DFT results

Within HSE06 ΔSCF on r2SCAN+rVV10 geometries, a C atom (in C12H33N4Ti; bonded to 2 H, N and C; C-N 1.46 Å, C-C 1.53 Å; one of 3 alike) of reacted Ti(NEtMe)4 (turned into C12H33N4Ti (with H from the slab, on O)) on α-cristobalite SiO₂ (101) with silanol number αOH = 4.9 nm⁻² (single silanols) (coverage 0.61 × 10¹⁴ cm⁻²) (remark: its lab check passed, but had no case like this; other products may be lower) is found to have a BE(C 1s) relative to E_vac of the surface prior to adsorption (single-line experimental calibration) of 290.84 eV. Within RPBE ΔSCF on r2SCAN+rVV10 geometries, a C atom (bonded to H, 2 C and Mo; one of 5 alike) of intact adsorbed Mo(C6H6)2 on clean Ru(0001) (coverage 0.99 × 10¹⁴ cm⁻²) (remark: its lab check passed, but had no case like this; partly dissociated, with a bond stretched by over 18%; at best metastable, as a reacted form is lower) is found to have an EB(C 1s) (EF = 0, calibrated to one experimental line) of 284.57 eV.